Computed values

Task: estimate the r2SCAN molecular dynamics result for the recoil ejection of W from the surface of (110) surface of tungsten, initially bare, with 4.7 hydrogen atoms added per square nanometer (kick along the outward normal to the W atom, which has 10 W-W and 2 W-H bonds to the surface and lies 1.11 Å below the highest atom, 0.85 nm² cell at 0 K, one trajectory after a recoil of 11.54 eV).
Answer: kinetic energy of the tungsten atom's motion normal to the surface at 16.19 fs into the trajectory 10.16 eV, kinetic energy of the tungsten atom's motion normal to the surface at 31.59 fs into the trajectory 8.58 eV, kinetic energy of the tungsten atom's motion normal to the surface at 49.19 fs into the trajectory 6.85 eV, kinetic energy of the tungsten atom's motion normal to the surface at 68.99 fs into the trajectory 4.97 eV, kinetic energy of the tungsten atom's motion normal to the surface at 93.19 fs into the trajectory 3.30 eV and kinetic energy of the tungsten atom's motion normal to the surface at 123.84 fs into the trajectory 2.05 eV